{"compound": "the gas-phase protolysis TiBr4 + CH3OH → Ti(CH3O)Br3 + HBr", "method": "ωB97M-V//ωB97X-D3(BJ)", "transmission coefficient κ (Eckart tunneling, highest TS, 100 °C)": 1.6, "transmission coefficient κ (Eckart tunneling, highest TS, 200 °C)": 1.4, "transmission coefficient κ (Eckart tunneling, highest TS, 300 °C)": 1.2, "transmission coefficient κ (Eckart tunneling, highest TS, 400 °C)": 1.2}
{"compound": "the gas-phase reaction MoCp2 + HOSiH2OSiH2OH → MoH(OSiH2OSiH2OH)Cp2", "system": "second reactant: a molecular model of a pair of neighbouring silanols; surface modeled: silica", "method": "ωB97M-V//ωB97X-D3(BJ)", "Eckart tunnelling correction κ at 100 °C for the highest transition state in the singlet channel": 2.7, "Eckart tunnelling correction κ at 200 °C for the highest transition state in the singlet channel": 1.9, "Eckart tunnelling correction κ at 300 °C for the highest transition state in the singlet channel": 1.5, "Eckart tunnelling correction κ at 400 °C for the highest transition state in the singlet channel": 1.4}